With HSE06, we obtain for B3As2Sb (space group Imm2) (+1.5% uniaxial strain along [010]) a calculated smallest direct gap of 1.956 eV.
Calculations on Ag2CO3 (space group P21/m) with mBJ yield a calculated smallest direct gap of 2.475 eV.
With r²SCAN, we obtain for SnCdPb₃Te₅ (space group No. 160) (remark: doubtful) a mean electronic relative permittivity of 24.64 and a long-wavelength refractive index (mean over directions) of 4.964.
With HSE06, we obtain for SnAg₂Cu₂Sb (space group No. 99) a formation energy of 0.0 eV/atom.